- ordered Cd₀.₅Zn₀.₅GeAs₂ (space group I4̄, tetragonal): PET-OMat-S (machine-learned potential) volume 25.0 Å³/atom
- Zn₂Cu (space group P4/nmm, tetragonal): TPSS density of states within about 0.2 eV of the Fermi level 0.214 states/eV per atom
- SrCa3S4 (space group P4/mmm): LDA elastic constant C13 22.51 GPa, elastic constant C33 150.7 GPa, elastic constant C44 31.89 GPa, Poisson's ratio (Hill average) 0.233, longitudinal speed of sound in a polycrystal 6.289 km/s, transverse speed of sound in a polycrystal 3.710 km/s
- LuIr₃B₂ (space group P6/mmm, hexagonal): r²SCAN volume 13.2 Å³/atom
- NiAs-type PtSn (space group P63/mmc): r²SCAN lowest optical phonon at the zone centre (negative if imaginary) 74.39 cm⁻¹
- Ti2WZn (space group Fm-3m): HSE (remark: doubtful: it includes the strain energy of another functional's geometry) formation energy -0.03 eV/atom
- CaAg₂Sn₂ (space group Fmmm, orthorhombic): MACE-MPA-0 (machine-learned potential) highest zone-centre vibration of the computed cell 177.3 cm⁻¹
- ordered Zr₀.₅Hf₀.₅Ga₃ (space group P4/mmm, tetragonal): SOGGA formation energy -0.50 eV/atom